First-principles data

Task: estimate the r2SCAN with semicore states result for a Zn atom (bonded to 4 O at 1.97 to 2.09 Å) in amorphous In-Ga-Zn oxide (In:Ga:Zn = 1:3:6) (defect-free, quenched sample 7) (remark: such values missed their lab check; a learned potential made the glass).
Answer: ⁶⁷Zn C_Q 25.5 MHz

Q: What does r2SCAN give for a Zn atom (bonded to 4 O; 3.48 Å from the defect) at an O vacancy (charge +2; the missing O was bonded to 3 In and 1 Zn; nearest metals In at 2.3 Å, In at 2.3 Å, In at 2.4 Å, Zn at 2.8 Å and Zn at 3.3 Å) in amorphous In-Ga-Zn oxide (In:Ga:Zn = 2:1:3) (remark: such values missed their lab check; a learned potential made the glass)?
A: The ⁶⁷Zn C_Q is 11.1 MHz and the η (EFG) is 0.86.

Task: estimate the r2SCAN with semicore states result for a Zn atom (bonded to 4 O at 1.96 to 2.16 Å) in amorphous gallium-zinc oxide (2:1 Ga:Zn) (defect-free, melt-quenched sample 4) (remark: such values missed their lab check; a learned potential made the glass; the sign means little, as η is near 1).
Answer: ⁶⁷Zn C_Q 17.1 MHz

Task: estimate the r2SCAN with semicore states result for a Zn atom (bonded to 5 O at 2.01 to 2.23 Å) in amorphous In-Ga-Zn oxide (In:Ga:Zn = 5:1:3) (defect-free, quenched sample 5) (remark: such values missed their lab check; a learned potential made the glass).
Answer: ⁶⁷Zn C_Q 9.0 MHz

Q: What does LAK on r2SCAN geometries give for a Zn atom (bonded to 4 O; 3.89 Å from the defect) at an O vacancy (charge +2; the missing O was bonded to 2 In and 2 Zn; nearest metals Zn at 2.1 Å, Zn at 2.2 Å, In at 2.3 Å, In at 2.8 Å and In at 3.3 Å) in amorphous indium-zinc oxide (1:1 In:Zn) (remark: such values missed their lab check; a learned potential made the glass)?
A: The ⁶⁷Zn C_Q is 27.7 MHz.

Task: estimate the HSE06 on r2SCAN geometries result for a Zn atom (bonded to 4 O; to 3 O without the defect; 2.59 Å from the defect) at an O vacancy with one H 2.1 Å away (charge +1; as H on metal; the missing O was bonded to 3 Ga; the metals nearest to the vacant site are Ga at 1.9 Å, Ga at 2.2 Å, Ga at 2.4 Å, Zn at 2.6 Å and Zn at 2.7 Å) in amorphous gallium-zinc oxide (1:2 Ga:Zn) (remark: such values missed their lab check; a learned potential made the glass).
Answer: ⁶⁷Zn C_Q 35.2 MHz

Task: estimate the LAK on r2SCAN geometries result for a Zn atom (bonded to 4 O; to 5 O without the defect; 3.90 Å from the defect) at interstitial H (charge -1; as a hydroxyl; nearest metals In at 2.4 Å, In at 2.5 Å, Zn at 2.6 Å, Zn at 2.8 Å and In at 3.0 Å) in amorphous indium-zinc oxide (1:3 In:Zn) (remark: such values missed their lab check; a learned potential made the glass; it may ionize in a larger cell; metals trap two of the electrons, and in HSE06 such forms are almost never as stable as charge +1).
Answer: ⁶⁷Zn C_Q 31.5 MHz

Q: What does r2SCAN with semicore states give for a Zn atom (bonded to 5 O at 1.98 to 2.29 Å) in amorphous Ga-Zn oxide (Ga:Zn = 1:5) (defect-free, quenched sample 6) (remark: such values missed their lab check; a learned potential made the glass)?
A: The ⁶⁷Zn C_Q is 16.7 MHz.

Q: What does LAK on r2SCAN geometries give for a Zn atom (bonded to 4 O; 3.78 Å from the defect) at interstitial H (charge -1; as a hydroxyl; nearest metals Zn at 2.4 Å, In at 2.5 Å, Zn at 2.6 Å, Zn at 3.0 Å and In at 3.0 Å) in a-InGaZnO (In:Ga:Zn = 2:1:2) (remark: such values missed their lab check; a learned potential made the glass; it may ionize in a larger cell; metals trap two of the electrons, and in HSE06 such forms are almost never as stable as charge +1; includes a lasting rearrangement of the glass)?
A: The ⁶⁷Zn C_Q is -20.1 MHz.

Q: What does r2SCAN give for a Zn atom (bonded to 4 O and 1 H; to 4 O without the defect; 1.91 Å from the defect) at an O vacancy holding one H (charge -1; as H on metal; the missing O was bonded to 1 In, 1 Ga and 2 Zn; nearest metals Zn at 1.3 Å, Ga at 1.9 Å, Zn at 1.9 Å, In at 2.6 Å and Ga at 3.2 Å) in amorphous InGaZnO$_4$ generated with a cooling rate of 3 K/ps (remark: such values missed their lab check; a learned potential made the glass; it may ionize in a larger cell; metals trap two of the electrons, and in HSE06 such forms are almost never as stable as charge +1)?
A: The ⁶⁷Zn C_Q is 20.2 MHz and the η (EFG) is 0.70.

Task: estimate the LAK on r2SCAN geometries result for a Zn atom (bonded to 3 O and 1 H; to 4 O without the defect; 1.69 Å from the defect) at interstitial H (charge -1; as H on metal; nearest metals Zn at 1.7 Å, Zn at 1.7 Å, Ga at 2.6 Å, Ga at 3.1 Å and In at 3.3 Å) in amorphous In-Ga-Zn oxide (In:Ga:Zn = 1:4:1) (remark: such values missed their lab check; a learned potential made the glass; usually not the lowest form at this charge; the sign means little, as η is near 1).
Answer: ⁶⁷Zn C_Q 11.2 MHz

Task: estimate the r2SCAN with semicore states result for a Zn atom (bonded to 4 O at 1.94 to 2.02 Å) in a-InGaZnO (In:Ga:Zn = 1:2:1) (defect-free, melt-quenched sample 8) (remark: such values missed their lab check; a learned potential made the glass).
Answer: ⁶⁷Zn C_Q 16.5 MHz

Task: estimate the r2SCAN result for a Zn atom (bonded to 5 O; 3.67 Å from the defect) at interstitial H (charge +1; as a hydroxyl; nearest metals Ga at 2.4 Å, Ga at 2.5 Å, Ga at 2.7 Å, Ga at 3.1 Å and Ga at 3.4 Å) in amorphous gallium-zinc oxide (5:1 Ga:Zn) (remark: such values missed their lab check; a learned potential made the glass; includes a lasting rearrangement of the glass).
Answer: ⁶⁷Zn C_Q 34.5 MHz and η (EFG) 0.60

Q: What does r2SCAN give for a Zn atom (bonded to 4 O; 3.93 Å from the defect) at an O vacancy (charge +2; the missing O was bonded to 3 In; nearest metals In at 1.9 Å, In at 2.2 Å, In at 2.5 Å, In at 3.0 Å and In at 3.2 Å) in amorphous indium-zinc oxide (2:1 In:Zn) (remark: such values missed their lab check; a learned potential made the glass)?
A: The ⁶⁷Zn C_Q is -12.7 MHz and the η (EFG) is 0.34.

Task: estimate the HSE06 on r2SCAN geometries result for a Zn atom (bonded to 4 O; 3.38 Å from the defect) at an O vacancy holding two H (charge +2; as one H on metal and a hydroxyl; the missing O was bonded to 1 Ga and 2 Zn; nearest metals Ga at 1.9 Å, Zn at 2.0 Å, Zn at 2.5 Å, Ga at 3.3 Å and Zn at 3.4 Å) in a-InGaZnO (In:Ga:Zn = 1:1:2) (remark: such values missed their lab check; a learned potential made the glass).
Answer: ⁶⁷Zn C_Q 33.2 MHz

Q: What does r2SCAN with semicore states give for a Zn atom (bonded to 4 O at 1.89 to 2.07 Å) in amorphous gallium-zinc oxide (1:1 Ga:Zn) (defect-free, melt-quenched sample 7) (remark: such values missed their lab check; a learned potential made the glass)?
A: The ⁶⁷Zn C_Q is 24.2 MHz.

Q: What does LAK on r2SCAN geometries give for a Zn atom (bonded to 4 O; 3.84 Å from the defect) at an O vacancy holding one H (charge +1; as H on metal; the missing O was bonded to 2 In and 1 Zn; nearest metals Zn at 1.8 Å, In at 2.0 Å, In at 2.3 Å, In at 3.2 Å and Zn at 3.5 Å) in amorphous indium-zinc oxide (1:2 In:Zn) (remark: such values missed their lab check; a learned potential made the glass)?
A: The ⁶⁷Zn C_Q is 19.4 MHz.

Q: What does LAK on r2SCAN geometries give for a Zn atom (bonded to 4 O; 3.98 Å from the defect) at an O vacancy with one H 3.5 Å away (charge -1; as H on metal; the missing O was bonded to 1 In and 3 Zn; the metals nearest to the vacant site are In at 1.6 Å, Zn at 1.9 Å, Zn at 2.6 Å, Zn at 2.6 Å and Zn at 3.0 Å) in amorphous indium-zinc oxide (1:5 In:Zn) (remark: such values missed their lab check; a learned potential made the glass; metals trap two of the electrons, and in HSE06 such forms are almost never as stable as charge +1; includes a lasting rearrangement of the glass)?
A: The ⁶⁷Zn C_Q is 45.7 MHz.

Q: What does r2SCAN give for a Zn atom (bonded to 4 O; 3.48 Å from the defect) at interstitial H (charge -1; as a hydroxyl; nearest metals In at 2.7 Å, Zn at 2.7 Å, Ga at 2.8 Å, Zn at 2.8 Å and Zn at 3.3 Å) in a-InGaZnO (In:Ga:Zn = 5:1:6) (remark: such values missed their lab check; a learned potential made the glass; it may ionize in a larger cell; metals trap two of the electrons, and in HSE06 such forms are almost never as stable as charge +1)?
A: The ⁶⁷Zn C_Q is 19.2 MHz and the η (EFG) is 0.51.

Task: estimate the r2SCAN result for a Zn atom (bonded to 4 O; 3.13 Å from the defect) at an O vacancy holding two H (charge 0; as two H on metals; the missing O was bonded to 1 In and 2 Ga; nearest metals Ga at 2.0 Å, In at 2.1 Å, Ga at 2.5 Å, In at 3.0 Å and Ga at 3.4 Å) in a-InGaZnO (In:Ga:Zn = 2:3:1) (remark: such values missed their lab check; a learned potential made the glass).
Answer: ⁶⁷Zn C_Q 26.7 MHz and η (EFG) 0.55

Q: What does LAK on r2SCAN geometries give for a Zn atom (bonded to 4 O at 1.94 to 2.12 Å) in a-InGaZnO (In:Ga:Zn = 1:1:4) (defect-free, melt-quenched sample 5) (remark: such values missed their lab check; a learned potential made the glass; the sign means little, as η is near 1)?
A: The ⁶⁷Zn C_Q is -12.4 MHz.

Q: What does LAK on r2SCAN geometries give for a Zn atom (bonded to 4 O; 2.52 Å from the defect) at an O vacancy holding two H (charge +2; as one H on metal and a hydroxyl; the missing O was bonded to 2 Ga and 2 Zn; nearest metals Zn at 1.5 Å, Ga at 1.9 Å, Zn at 2.2 Å, Ga at 2.3 Å and Ga at 3.3 Å) in a-InGaZnO (In:Ga:Zn = 1:3:2) (remark: such values missed their lab check; a learned potential made the glass)?
A: The ⁶⁷Zn C_Q is 15.3 MHz.

Q: What does HSE06 on r2SCAN geometries give for a Zn atom (bonded to 5 O; 3.54 Å from the defect) at interstitial H (charge -1; as a hydroxyl; nearest metals In at 2.6 Å, In at 2.7 Å, In at 2.7 Å, In at 2.7 Å and In at 2.7 Å) in a-InGaZnO (In:Ga:Zn = 4:1:1) (remark: such values missed their lab check; a learned potential made the glass; the structure isn't a minimum in HSE06; it may ionize in a larger cell; metals trap two of the electrons, and in HSE06 such forms are almost never as stable as charge +1)?
A: The ⁶⁷Zn C_Q is -19.5 MHz.

Task: estimate the r2SCAN result for a Zn atom (bonded to 4 O; 3.58 Å from the defect) at interstitial H (charge -1; as H on metal; nearest metals In at 1.9 Å, In at 2.0 Å, Zn at 2.7 Å, In at 3.2 Å and In at 3.4 Å) in amorphous indium-zinc oxide (5:1 In:Zn) (remark: such values missed their lab check; a learned potential made the glass; usually not the lowest form at this charge).
Answer: ⁶⁷Zn C_Q 29.7 MHz and η (EFG) 0.42

Task: estimate the LAK on r2SCAN geometries result for a Zn atom (bonded to 5 O; to 4 O without the defect; 3.37 Å from the defect) at interstitial H (charge -1; as a hydroxyl; nearest metals Ga at 2.5 Å, In at 2.7 Å, In at 2.9 Å, In at 2.9 Å and In at 2.9 Å) in a-InGaZnO (In:Ga:Zn = 10:1:1) (remark: such values missed their lab check; a learned potential made the glass; metals trap two of the electrons, and in HSE06 such forms are almost never as stable as charge +1).
Answer: ⁶⁷Zn C_Q -15.1 MHz